Computed values

Formula, Case, Theory, Remark, Log10 of the uptake rate on Mo(110) over that on SiOCH (250 °C), Log10 of the uptake rate on Mo(110) over that on SiOCH (350 °C)
"bare Mo(110) vs. methylated amorphous SiO2 standing in for SiOCH, σ(Si-CH3) = 2.8 nm⁻², σ(OH) = 1.4 nm⁻²", "initial uptake of bis(ethylcyclopentadienyl)ruthenium after the inhibitor aniline (100 Pa; a layer with a one-molecule gap in each cell wherever it stays), precursor pressure of 10 Pa", transition-state theory on rev-vdW-DF2//r2SCAN+rVV10 (no better than guessing on published processes), "this method missed its lab check on sticking probabilities; first steps on ideal surfaces, not a film's selectivity; one patch of a glass that a learned potential made; the slab may have a lower form; this approach missed its lab check on selectivity; uptake on SiOCH is rough", 17.8, 15.0